We ran DFT (PBEsol) on a (111) slab of Sc-Rh compound ScRh3 (space group Pm-3m, cubic) (4.5 Å film) and found that its density of states within about 0.2 eV of the Fermi level is 1.681 states/eV per atom.
When a (0001) slab of Y-Zr compound YZr3 (space group P63/mmc, hexagonal) (10.4 Å film) is calculated with vdW-DF2, the density of states within about 0.2 eV of the Fermi level is 1.284 states/eV per atom.
We ran r2SCAN meta-GGA on a (110) slab of Sc3BiTe2 (scandium bismuth telluride) (space group I4/mmm, tetragonal) (11.7 Å film) and found that its density of states within about 0.2 eV of the Fermi level is 0.654 states/eV per atom.
When a (110) thin film of Co-Pt-Al compound Co2PtAl3 (about 8 Å thick (on the ordered crystal's own axes), with Ru for the outermost Al) is calculated with DFT (PBEsol), the density of states within about 0.2 eV of the Fermi level is 1.011 states/eV per atom, the spin polarisation near the Fermi level is -19.37 % and the largest spin moment on one atom is 1.505 μB.
When a (110) slab of Mg-Hf-Pt-Pd compound MgHfPtPd (space group F-43m, cubic) (9.1 Å film) is calculated with HISS (remark: doubtful), the density of states within about 0.2 eV of the Fermi level is 0.520 states/eV per atom.
When a (110) slab of Mn-Ir-Al compound Mn2IrAl (space group F-43m, cubic) (8.3 Å film) is calculated with HSE06 hybrid DFT, the density of states within about 0.2 eV of the Fermi level is 0.350 states/eV per atom, the spin polarisation near the Fermi level is -1.27 % and the largest spin moment on one atom is 4.410 μB.
When a two-dimensional (2D) nanosheet of TaWS3Se (space group Pm, monoclinic) (3 layers) is calculated with DFT-LDA, the density of states within about 0.2 eV of the Fermi level is 0.404 states/eV per atom.
When a (010) slab of Zr-Ti-Zn compound Zr4TiZn (space group Cmmm, orthorhombic) (12.9 Å film) is calculated with HISS, the density of states within about 0.2 eV of the Fermi level is 1.076 states/eV per atom.
When the Ta-Pd compound Ta2Pd3 (space group I4/mmm, tetragonal) is calculated with DFT (PBEsol), the density of states within about 0.2 eV of the Fermi level is 0.660 states/eV per atom, the shear modulus (Hill average) is 81.14 GPa, the Young's modulus (Hill average) is 216.5 GPa, the elastic constant C11 is 357.8 GPa, the elastic constant C12 is 114.1 GPa and the elastic constant C13 is 173.8 GPa.
When a (11-20) slab of Ru-Rh-Co-Al compound RuRhCoAl3 (space group P3m1, trigonal) (8.3 Å film) is calculated with r2SCAN meta-GGA, the density of states within about 0.2 eV of the Fermi level is 0.542 states/eV per atom.
We ran DFT-LDA on a (110) slab of Ir-Rh compound IrRh3 (space group Pmmm, orthorhombic) (4.4 Å film) (remark: doubtful) and found that its density of states within about 0.2 eV of the Fermi level is 1.650 states/eV per atom.
We ran MS-B86bl on RhAl6Ge2 (rhodium aluminum germanide) (space group P-62m, hexagonal) and found that its density of states within about 0.2 eV of the Fermi level is 0.210 states/eV per atom.